Simulation summary

At the HSE06 on r2SCAN geometries level, an O atom (of a hydroxyl; neighbours Zn at 1.94 Å (which has 4 O), Zn at 2.14 Å (5 O), Zn at 2.16 Å (4 O); H at 0.967 Å; 0.97 Å from the defect) at interstitial H (charge +1; as a hydroxyl; nearest metals Zn at 2.5 Å, Zn at 2.6 Å, Zn at 2.6 Å, Zn at 2.9 Å and Zn at 3.0 Å) in amorphous InGaZnO_x (In/Ga/Zn molar ratio 1/1/2) (remark: such values missed their lab check; a learned potential made the glass; includes a lasting rearrangement of the glass) shows a ¹⁷O quadrupole coupling constant (C_Q) of -6.67 MHz and a quadrupolar asymmetry of 0.46.
At the r2SCAN+rVV10 level, one triplet O2 molecule in Si32P4O74 model of phosphosilicate glass with one phosphorus atom per eight silicon atoms (most stable site in a single supercell, center 3.21 Å from the nearest unperturbed host atom, shortest guest–host distance d(O–O) = 3.22 Å) (remark: not checked against measurements; the glass is a bond-switching model; the search can miss sites where the gas takes an electron or reacts) shows an E_sol (vs. free gas, < 0 if bound) of -0.35 eV and a ΔZPE of dissolution of 0.02 eV.
At the HSE06 on r2SCAN geometries level, an O atom (bonded to 4 In at 2.12 to 2.24 Å) in amorphous In-Zn oxide (In:Zn = 2:1) (defect-free, quenched sample 2) (remark: such values missed their lab check; a learned potential made the glass) shows a ¹⁷O quadrupole coupling constant (C_Q) of -1.80 MHz.
According to PBEsol + non-self-consistent spin-orbit coupling on rescaled r2SCAN geometries, a free-standing 1.17 nm thick (110) film of Ta (Im-3m) (5 atomic layers, with 6.5 Cl atoms/nm² adsorbed in an ordered layer on the top face) has an electronic density of states D(EF) per atom of the conducting material of 1.29 states/(eV atom).
At the HSE06 on r2SCAN geometries level, an O atom (bonded to 2 In and 1 Ga at 1.79 to 2.12 Å) in amorphous In-Ga-Zn oxide (In:Ga:Zn = 10:1:1) (defect-free, quenched sample 1) (remark: such values missed their lab check; a learned potential made the glass) shows a ¹⁷O quadrupole coupling constant (C_Q) of 5.14 MHz.
At the r2SCAN-D4//ωB97X-D3(BJ) level, the gas-phase dissociative electron attachment e⁻ + AgCl(PMe3) → Ag(PMe3)⁻ (as loosely held pieces) + Cl (remark: not checked against measurements) shows a thermodynamic energy threshold E_thr at 0 K of 3.74 eV.
At the transition-state theory on HSE06-D3(BJ)//r2SCAN+rVV10 level, the ligand transfer O* + SOCl2 → O-SOCl* + Cl*, which hands Cl to a top Zr atom (originally bonded to 6 O) on bare m-ZrO2(-111) surface (lateral cell area of 1.33 nm²) (remark: not checked against measurements; the ligand ends on another atom) shows a log10 of the rate coefficient in s⁻¹ for crossing the activation barrier from the adsorbed state, 150 °C of 11.5, a log10 of the rate coefficient in s⁻¹ for crossing the activation barrier from the adsorbed state, 250 °C of 11.7 and a log10 of the rate coefficient in s⁻¹ for crossing the activation barrier from the adsorbed state, 350 °C of 11.8.
At the DFT (PBEsol) level, diffusion of the Ni vacancy along the Σ5 (310)[001] symmetric tilt grain boundary in CsCl-type NiAl (remark: not checked against measurements) shows a migration barrier along [001] of 1.23 eV, a migration barrier along [1-30] of 2.25 eV, a lowest activation energy for migration along the boundary minus that in the bulk of -1.41 eV and a migration barrier in the easiest direction minus the bulk's, plus the segregation energy of -1.47 eV.
According to HSE06-D3(BJ)//r2SCAN+rVV10, the reaction O-H* + Hf(MeCp)2Me(OMe) → O-Hf(MeCp)2Me* + MeOH (Hf(MeCp)2Me(OMe) = methoxo(methyl)bis(methylcyclopentadienyl)hafnium) at a full inhibitor layer of (dimethylamino)trimethylsilane (bound by SiMe3(NMe2) + H* → SiC3H9* + C2H7N; 2.8 per nm²) on amorphous SiO2 film surface with an areal OH density of 4.1/nm² (lateral cell area: 1.45 nm²) (remark: not checked against measurements; a higher saddle may lie on the way; one patch of a glass that a learned potential made; the slab has a lower form) has a ΔE‡ relative to the separated reactants of 2.46 eV, a surface reaction barrier starting from the adsorbed state of 3.24 eV and a shift of the transition-state energy by the inhibitor, inhibited less uninhibited surface, each at its best site of 3.40 eV.
According to transition-state theory on r2SCAN+rVV10, the reaction HfCp(OMe)3 → C8H13HfO3* + H* (by C-H scission; HfCp(OMe)3 = (cyclopentadienyl)trimethoxohafnium) at a full inhibitor layer of acetic acid (bound by AcOH → C2H3O2* + ½ H2; 7.4 per nm²), less one molecule per cell, on bare W(110) (1.48 nm² cell, gas at 10 Pa) (remark: not checked against measurements; other bonds change too; with estimated vibrations) has a log10 of the back-reaction rate constant in s⁻¹ at 250 °C of -3.5.
At the r2SCAN+rVV10 on rescaled r2SCAN geometries level, one F atom captured by the Ru monovacancy in RuSi (Pm-3m, cubic) (F with 3 Si and 1 Ru neighbors, including Ru vacancy formation, chemical potentials from gaseous F2 for F and the pure element for Ru) (remark: not checked against measurements) shows a heat of solution without zero-point correction of 1.59 eV and a solution energy including r2SCAN zero-point energy of 1.60 eV.
According to ωB97X-D3(BJ), gaseous SiH2(OH)⁻ (singlet, anion of: dihydrido(hydroxo)silicon) has a ZPE of 0.743 eV, a lowest harmonic wavenumber ν̃_min of 332 cm-1 and a max. harmonic vib. freq. of 3898 cm-1.
According to PBEsol ΔSCF on r2SCAN+rVV10 geometries, a surface Mo atom (bonded to 10 Mo, and to O of the adsorbate; 0.2 Å above the adsorbate-free surface's top heavy atom) beside intact adsorbed benzaldehyde on adsorbate-free Mo (110) facet (θ = 0.89 nm⁻²) (remark: its lab check passed, but had no case like this) has a Mo 3d5/2 core-level binding energy relative to EF (calibrated against one experimental peak) of 228.13 eV and a ΔEB(Mo 3d5/2) relative to the substrate line of 0.23 eV.
According to r2SCAN+rVV10, the polar Pca2₁ phase of Hf0.5Zr0.5O2 with 3.12 cat.% Ge and 3.12 cat.% Ti (unstressed, disorder represented by a single Hf15Zr15GeTiO64 quasirandom cell) has a mean net Bader charge of Ge of 2.51 e, a mean net Bader charge of Hf of 2.73 e, a mean net Bader charge of Zr of 2.69 e, a mean net Bader charge of Ti of 2.36 e and a mean net Bader charge of O of -1.35 e.
According to r2SCAN meta-GGA, a-In-Ga-Zn-O (In:Ga:Zn = 5:1:3) containing an H_i defect (charge -1, hydroxyl O bonded to In at 2.20 and 2.29 Å, next O at 1.88 Å from H) (remark: a learned potential made the glass; this method's wavenumbers just missed their lab check) has a harmonic O-H stretching frequency of 3393 cm-1, a d_O-H of 0.982 Å and a q_Bader(H) of 0.57 e.
According to LDA on rescaled PBEsol geometries, the (223) facet of CoSi2 (fluorite structure, unreconstructed, vicinal to (111), terraces terminated by a complete Si-Co-Si trilayer, third most stable edge termination in PBEsol at mid-range chemical potentials, lowest-coordinated atom 4-fold Co, Si deficit of 1 per period relative to bulk plus terraces) (remark: not checked against measurements) has a WF of 4.93 eV.
At the a mean-field microkinetic model on optB88-vdW//rev-vdW-DF2 (worse than guessing on published processes) level, the TaSi2 film grown by thermal ALD from sequential TaF5 and SiH4 exposures, in that order, on Si-terminated TaSi2(10-12) (doses: 10 Pa for 2 s then 100 Pa for 10 s, with 5 s purges) (remark: this model missed its lab check; some by-products' volatility is assumed; saturation is unsure, as dense layers rebuild the surface; no growth of TaSi2; that may be false, as this functional puts deposition too far uphill) shows a net growth per cycle of silicon at a deposition temperature of 100 °C of 0.012 atoms/nm² and a net growth per cycle of tantalum at a deposition temperature of 100 °C of 0.0061 atoms/nm².
At the r2SCAN+rVV10 level, polar orthorhombic (Pca21) ZrO2 with Ca on 6.25% of the cation sites and compensating vacancies on 3.12% of the O sites (zero external stress, one special quasi-random Zr30Ca2O62 cell, domain-wall-free switching with interchange of the spacer and polar layers) (remark: the polar phase is strongly distorted; includes an atom's hop to another site) shows an average volume per cation in the transition-state structure of 34.14 Å3 and a calculated electronic band gap (at the transition state) of 4.05 eV.
At the r2SCAN meta-GGA level, interstitial H near the a-HfO2/a-SiO2 interface (within amorphous SiO2, 2.3 Å off interface 2, attached to 1 O in charge state q = +1, to 1 Si in charge state q = -1) (remark: one site in one model; includes a wider rearrangement of the stack; the H stays a proton, with its electrons on the stack's own atoms; not converged with the cell's size; its depth differs with its charge; the same calculation in HSE06 missed its lab check) shows a U_eff (q = 0) of -2.88 eV.
At the a collision-limit estimate on ωB97M(2)//PBE0-D3(BJ) level, the gas-phase reaction Sb(iPr)3 → Sb(iPr)2 + iPr (remark: not checked against measurements) shows an upper limit of log10 k∞ (k∞ in s⁻¹) at 200 °C of -4.7, an upper limit of log10 k∞ (k∞ in s⁻¹) at 300 °C of -0.3 and an upper limit of log10 k∞ (k∞ in s⁻¹) at 400 °C of 2.7.
At the RPBE//rev-vdW-DF2 level, SiF2(a) → SiF(a) + F(a) on NiSi(111)-Ni/Si (remark: the surface itself rearranges; no saddle, as the path falls straight to the products) shows an Ea along the proposed path (from the adsorbed reactant) of 0.62 eV and an E_max of the proposed path vs. gas-phase reactant of -1.11 eV.
According to r2SCAN meta-GGA, ZrO2 in the monoclinic P21/c phase with cation-site fractions of 3.12% Gd and 3.12% Sc and a compensating O-site vacancy fraction of 1.56% (unstressed, disorder represented by a single Zr30GdScO63 quasirandom cell) has an orientationally averaged static dielectric constant, clamped cell of 19.9, a lowest principal clamped static permittivity ε^S of 16.7, a second-largest principal static permittivity at constant strain of 20.9 and a largest principal static relative permittivity ε^S of 22.3.
At the HSE06 on r2SCAN geometries level, an O atom (bonded to 3 In and 1 Ga; 2.72 Å from the defect) at an O vacancy (charge +2; the missing O was bonded to 3 In and 1 Ga; nearest metals Ga at 2.0 Å, In at 2.3 Å, In at 2.5 Å, In at 2.7 Å and In at 3.3 Å) in amorphous In-Ga mixed oxide with a molar In-to-Ga ratio of 1:1 (remark: such values missed their lab check; a learned potential made the glass) shows a ¹⁷O quadrupole coupling constant (C_Q) of 1.80 MHz.
According to r2SCAN on r2SCAN+rVV10 geometries, the reaction Si-CH3 + HCl → Si-Cl + CH4 of one molecule with one Si-CH3 bond in Si36N22C28H54 model of a-SiCN:H at 39 at% H (at one 1.87 Å bond picked for a low transition state and for a low product, with the attacked Si bonded to 2 N and 2 C, and the leaving C to 3 H and 1 Si at angles of 110°, 111° and 113° to the bond) (remark: the same calculation in r2SCAN+rVV10 missed its lab check on reaction energies; the glass is a bond-switching model) has a reaction energy (relative to the gas-phase molecule and pristine glass, by-product in the gas phase, negative if exothermic) of -1.35 eV.
According to HSE06 hybrid DFT, N on O's site in amorphous In-Ga-Zn oxide (In:Ga:Zn = 3:1:1) (remark: a learned potential made the glass; not checked against measurements, and a related check on crystals missed; the sites that gave a value needn't be typical) has a standard deviation over sites of the reaction energy for filling the O vacancy from ½N2 (charge +2 when empty, -1 when filled, Fermi level at the CBM) of 0.99 eV.
According to a mean-field microkinetic model on rev-vdW-DF2 (worse than guessing on published processes), thermal ALD of Ru on Ru(0001) using RuO4 and N2H4 (doses: 10 Pa for 2 s then 100 Pa for 10 s, with 5 s purges) (remark: this model missed its lab check; self-limited growth) has a net growth per cycle of ruthenium at a deposition temperature of 200 °C of 1.6 atoms/nm², a net growth per cycle of ruthenium at a deposition temperature of 300 °C of 2.5 atoms/nm² and a net growth per cycle of ruthenium at a deposition temperature of 400 °C of 2.5 atoms/nm².
According to ωB97M-V/SMD//B3LYP-D4 with 12 explicit outer waters plus a DLPNO-CCSD(T) correction found without them, the aqueous equilibrium [Pt(H2O)4]²⁺ + C2O4²⁻ ⇌ [Pt(C2O4)(H2O)2] + 2 H2O (ligand, in any protonation state: oxalate) (remark: the same calculation in ωB97M-V/SMD missed its lab check; the method's mean absolute error on like measurements is 2.3 log units) has a log10 of the stability constant at 25 °C of 13.9.
According to transition-state theory on rev-vdW-DF2//r2SCAN+rVV10, the reaction C (second layer) + Ge (top layer) → C (top layer) + Ge (second layer) (direct exchange between the top two layers; the two bonded atoms swap places directly, with no adatom or vacancy to help) on clean Ge(001)-2×1 (2.56 nm² cell) (remark: not checked against measurements) has a decadic logarithm of the kinetic constant for passing over the barrier, k in s⁻¹, at 300 °C of -2.1, a decadic logarithm of the kinetic constant for passing over the barrier, k in s⁻¹, at 400 °C of 0.2 and a decadic logarithm of the kinetic constant for passing over the barrier, k in s⁻¹, at 500 °C of 1.9.
At the r2SCAN+rVV10 level, the reaction B-O + H2O → B-OH + H-O of one molecule with one B-O bond in borophosphosilicate glass (BPSG) with 3 B and 2 P atoms per 14 Si atoms (Si28B6P4O75 cell) (attack at B 3-fold coordinated by O, leaving O linked to 1 B and 1 Si with a 149° bond angle, one 1.36 Å bond chosen for low product energy) (remark: this method missed its lab check on reaction energies; the glass is a bond-switching model; other bonds change too) shows a change in Gibbs free energy on reaction at 1 bar per gaseous species and 25 °C of -0.37 eV, a change in Gibbs free energy on reaction at 1 bar per gaseous species and 400 °C of 0.21 eV and a change in Gibbs free energy on reaction at 1 bar per gaseous species and 900 °C of 0.94 eV.
According to HSE06 on r2SCAN geometries, a Zn atom (bonded to 4 O; to 5 O without the defect; 2.79 Å from the defect) at an O vacancy (charge +2; the missing O was bonded to 2 In and 1 Zn; nearest metals In at 2.3 Å, In at 2.4 Å, Zn at 2.8 Å, In at 2.8 Å and In at 3.1 Å) in amorphous In-Ga-Zn oxide (In:Ga:Zn = 2:1:2) (remark: such values missed their lab check; a learned potential made the glass) has a C_Q (e²qQ/h) of ⁶⁷Zn of 44.0 MHz.
According to TASK on r2SCAN geometries, InP (F-43m) with 6.25% of the In atoms replaced by Ge (1.2×10²¹ cm⁻³) (neutral dopants in a periodic supercell, lattice constants fixed at the undoped r2SCAN+rVV10 values, without SOC) (remark: not checked against measurements; its carriers are neither clearly free nor bound; the conduction band edge is ill-defined) has a majority-spin energy shift due to doping of the lowest-lying state of the split conduction band bottom of -0.536 eV, a lowest majority-spin CBM sublevel spectral weight of 65 %, a shift ΔE of the second-lowest CBM-derived majority-spin level upon doping of 0.556 eV and a spectral weight of the second-lowest level into which the conduction band edge splits (majority spin) of 33 %.
At the HSEsol level, a pair made of F substituting for O and an interstitial F atom in bixbyite In2O3 (most stable geometry for each charge state) (remark: the supercell may bias an open shell's anisotropy; not checked against measurements) shows a minimum dE_f/dε over defect orientations for biaxial tensile strain in the (001) plane, q = +1, EF at the VBM of -127 meV/%, a max. slope of formation energy vs. (001) biaxial tensile strain across orientational variants of the defect, q = +1, EF = VBM of -80 meV/%, a rate of change of the formation energy with uniaxial-stress tensile strain along [110], q = +1, Fermi energy at the valence band edge, lowest value over orientations of -86 meV/% and a max. dE_f/dε over orientations (uniaxial stress ∥ [110], tensile ε > 0, q = +1, EF = E_VBM) of 0 meV/%.